Simulation summary

α-quartz SiO2 [P3221], B on Si's site next to Mg on Si's site, charge -2, spin 1/2, about C1 symmetry, nucleus: O with 1 B at 1.46 Å and 1 Si at 1.59 Å, 2.31 Å from the atom with the most spin by PBEsol on HSE06 geometries → isotropic ¹⁷O hyperfine coupling a -0.54 MHz, axial ¹⁷O hyperfine coupling b (A∥ = a + 2b) -14.3 MHz, quadrupole coupling eQVzz/h of ¹⁷O -5.33 MHz, net spin on the atom (in its Voronoi cell) 0.085 electrons